First-principles data

Crystal; Space group; System; Method; Remark; Maximum zone-center phonon frequency (no LO-TO splitting) [1/cm]
Au2B; Pnnm; on the lattice of Pt2B; HSE06; without LO-TO splitting; 578
LaAuS2; P21/m; +3.6% uniaxial deformation along [100]; PBEsol; without LO-TO splitting; 384
Rb2AuCl; P4/mmm; -; PBEsol; without LO-TO splitting; 115
tetragonal lead(II) oxide; -; (110) plane strained biaxially by +3%; optB88-vdW; without LO-TO splitting; 395
CdZn2STe2; C222; -; r2SCAN; without LO-TO splitting; 250
ZrIrCoAl; F-43m; +2.4% biaxial strain in (001), no Poisson relaxation; MACE-MPA-0 (machine-learned potential); without LO-TO splitting; 270
V2Co; Fmmm; -; PBEsol; without LO-TO splitting; 282
Cu3InAl2; P4/mmm; -; PET-OMat-S (machine-learned potential); without LO-TO splitting; 279
AgInGa4S4Se4; P-42m; [110], [001] shear strain component = +1.5%; HSE06; without LO-TO splitting; 356
HfZr4S3Se7; P3m1; -; PET-OMat-S+D3(BJ) (machine-learned potential); without LO-TO splitting; 323
ScZn2SbO6; R3; -; r²SCAN+D3(BJ)-ATM; without LO-TO splitting; 726
Ta2WNb3; Amm2; -; PET-MAD-S 1.6 (machine-learned potential); without LO-TO splitting; 186
ordered Hg0.8Zn0.2S; I-4m2; -; SevenNet-0 (machine-learned potential); without LO-TO splitting; 265
Cs2CaZn2Se3S; Cm; -; r2SCAN; without LO-TO splitting; 252
Cd2Hg2SeTe3; P3m1; -; r2SCAN; without LO-TO splitting; 164
Ti6GaSb; Pm-3; -; PBEsol; without LO-TO splitting; 318